When Nb substituting for Ti in Ti2IrRhNi2Al2 in P-4m2 (1 in 8) is calculated with r²SCAN+SOC, the density of states within about 0.4 eV of the Fermi energy is 0.776 states/eV per atom.
When a neutral missing germanium atom in ordered Si0.5Ge0.125Sn0.375 in Pmm2 (32-atom cell, from the pure elements) is calculated with DFT (r2SCAN), the E_f is 1.95 eV.
We ran r²SCAN+D3(BJ)-ATM+SOC on Y substituting for Ca in CaTi2O4 in Cmcm (1 in 6) and found that its density of states within about 0.4 eV of the Fermi energy is 0.433 states/eV per atom.
We ran DFT (r2SCAN) on the (110) surface plane of Sc2RuIr in Fm-3m (6.7 Å film) and found that its WF is 4.32 eV.
We ran DFT (r2SCAN) on LiBiS in P21/m and found that its atomic volume is 24.9 Å³/atom.
We ran DFT-PBEsol on a neutral scandium-on-indium antisite (site 2 of 2) in ordered Sc0.625In0.25Al0.125N in P2/m (32-atom cell, from the pure elements) and found that its E_f is -4.51 eV.
When Sr substituting for La in LaY3O6 in R3 (1 in 4) is calculated with r²SCAN+D3(BJ) (remark: doubtful: it includes the strain energy of another functional's geometry), the substitution energy is 4.01 eV.
When Co5Pd4Ni in P3m1 is calculated with BEEF-vdW (remark: doubtful: it includes the strain energy of another functional's geometry), the E_f is 0.10 eV atom⁻¹.
We ran hybrid DFT (HSE06) on HfRh6Ga in P4/mmm and found that its density of states within about 0.4 eV of the Fermi energy is 0.514 states/eV per atom.
We ran DFT-PBEsol on silicon replacing gallium in UPtGa in P-62m (11.1% Si) and found that its lattice parameter along the a axis is 6.893 angstrom, its lattice parameter c is 4.081 angstrom, its mean dopant–neighbour distance over the 12 closest atoms is 2.949 angstrom and its volume change per atom is -0.262 %.
When 3R-copper gallium oxide is calculated with r²SCAN+D3(BJ)-ATM, the E_f is -1.52 eV atom⁻¹.
We ran EAM (force field) on PdAu3 in P63/mmc and found that its atomic volume is 16.4 Å³/atom.
When InAl4P5 in Cm is calculated with hybrid DFT (HSE06), the computed widest DOS gap near the Fermi level EF is 2.223 eV and the computed energy of the lowest unoccupied state relative to the highest occupied state is 2.223 eV.
We ran WC on the (10-10) surface plane of Ni3Sn in P63/mmc (4.5 Å film) (remark: doubtful) and found that its WF is 4.55 eV.
When Hf3Zr3GaBi2 in P-62m is calculated with DFT-PBEsol, the transverse wave speed cT in a polycrystalline solid is 2.288 km s⁻¹ and the Debye temperature from elastic constants is 272.3 K.
We ran r²SCAN+rVV10 on BeZn2Se2Te in P3m1 and found that its computed widest DOS gap near the Fermi level EF is 1.837 eV and its computed energy of the lowest unoccupied state relative to the highest occupied state is 1.837 eV.
We ran DFT-PBEsol on the (010) surface of LaScNiS3 in P21/m (9.3 Å film) and found that its E_surf is 1.09 J m⁻².
We ran PBEsol+DMFT on manganese on a lattice site in fcc copper (12.5% Mn) and found that its long-time d-shell moment in the paramagnet (maximum over sites) is 3.569 μ_B and its instantaneous d-shell moment (maximum over sites) is 3.688 μ_B.
When a neutral beryllium-on-cadmium antisite in BeCdSSe in P3m1 (36-atom cell) is calculated with DFT (r2SCAN), the average outward breathing displacement of the defect's nearest neighbours is -0.289 angstrom and the largest displacement of a host atom is 0.378 angstrom.
When the (11-20) surface plane of TaMoSi2C4 in P3m1 (4.7 Å film) is calculated with DFT-PBEsol, the density of states within about 0.2 eV of the Fermi energy is 0.278 states/eV per atom.
We ran DFT (r2SCAN) on the (110) surface plane of SrY4In5 in P4/mmm (8.0 Å film) and found that its density of states within about 0.2 eV of the Fermi energy is 0.821 states/eV per atom.
We ran OFR2 on palladium replacing silicon in chalcopyrite cadmium silicon arsenide (1 in 8) (remark: doubtful: it includes the strain energy of another functional's geometry) and found that its substitution energy is 1.42 eV.
When the (110) surface plane of MgZr2Mo in P4/mmm (4.8 Å film) is calculated with DFT (LDA), the WF is 4.21 eV.
We ran r²SCAN+rVV10 on copper replacing iron in BaFeAl3 in Pm-3m (1 in 7) and found that its density of states within about 0.4 eV of the Fermi energy is 0.370 states/eV per atom.